optB88-vdW//r²SCAN+rVV10 run on bare Ru(0001), reaction Ru(acac)2(CO)2 → Ru(acac)2(CO)* + CO* (Ru(acac)2(CO)2 = bis(acetylacetonato)dicarbonylruthenium) at a full inhibitor layer of (dimethylamino)trimethylsilane (bound by SiMe3(NMe2) → SiC5H14N* + ½ H2; 1.9 per nm²), 1.57 nm² cell (remark: not checked against measurements; the inhibitors move aside, over an unknown barrier) finished: energy change of reaction from isolated reactants to adsorbed products = -1.35 eV
RPBE//r²SCAN+rVV10 run on TiN(111), with a full layer of O in the places of the next N, and H on one O in three, carrying the product of Mo(CO)6 → Mo(CO)5* + CO, reaction Mo(CO)5* + H2 → Mo(CO)4(H2)* + CO, 0.93 nm² cell (remark: not checked against measurements; the precursor's own reaction is doubtful) finished: energy change of reaction from isolated reactants to adsorbed products = 0.92 eV, reaction energy including product desorption, relative to the separated reactants = 0.86 eV, desorption energy of the gaseous by-product = -0.06 eV
PBE0-D3(BJ) on r²SCAN+rVV10 geometries run on AlN glass, reaction Al-N + H2O → Al-OH + H-N of one molecule with one Al-N bond, lowest found in a search over such bonds (remark: the same calculation in r2SCAN+rVV10 missed its lab check on reaction energies; a learned potential made the glass; the search is unsure in glasses with a metal; the attacked bond doesn't fully break) finished: reaction energy relative to the gas-phase molecule and the pristine glass (negative = exothermic) = -2.43 eV
r²SCAN+rVV10//rev-vdW-DF2 run on transfer of one iodine atom from adsorbed Mo(NH)I2 to the Mo/N-terminated β-Mo2N(001) surface to leave adsorbed Mo(NH)I (remark: this method puts whole depositions too far uphill; the program warned about an electronic state) finished: reaction energy relative to isolated adsorbed species, without coadsorbate interactions = -0.48 eV
optB88-vdW//r²SCAN+rVV10 run on amorphous HfO2 with 6.7×10¹⁴ OH/cm², reaction O-H* + Hf(OtBu)4 → O-Hf(OtBu)3* + tBuOH (Hf(OtBu)4 = tetrakis(tert-butoxo)hafnium) at a full inhibitor layer of aniline (bound by aniline + OH* → C6H6N* + H2O; 4.2 per nm²), less one molecule per cell,, 1.19 nm² cell (remark: not checked against measurements; a surface atom is drawn up, over an unknown barrier; one patch of a glass that a learned potential made) finished: energy change of reaction from isolated reactants to adsorbed products = -0.35 eV, reaction energy including product desorption, relative to the separated reactants = 0.39 eV
rev-vdW-DF2//r²SCAN+rVV10 run on bare Mo(110), reaction [C5H4N]* + Mo(cht)(CO)3 → [C5H4N]Mo(cht)(CO)2* + CO (Mo(cht)(CO)3 = tricarbonyl(cycloheptatriene)molybdenum) at a full inhibitor layer of pyridine (bound by pyridine → C5H4N* + ½ H2; 4.6 per nm²), 1.54 nm² cell (remark: not checked against measurements; a spectator ligand has slipped on or left its metal) finished: energy change of reaction from isolated reactants to adsorbed products = 0.77 eV, reaction energy including product desorption, relative to the separated reactants = 2.83 eV
RPBE//rev-vdW-DF2 run on elementary step SiClI3* + * → SiI3* + Cl* on Mo3Si(110) with Si termination (remark: not checked against measurements) finished: reaction energy relative to isolated adsorbed species, without coadsorbate interactions = -0.33 eV
optB88-vdW//rev-vdW-DF2 run on CH3CH2C(ads) → CH3CHC(ads) + H(ads) on TiSi(210) (Si termination, b < c < a setting) (remark: not checked against measurements) finished: reaction energy relative to isolated adsorbed species, without coadsorbate interactions = 0.25 eV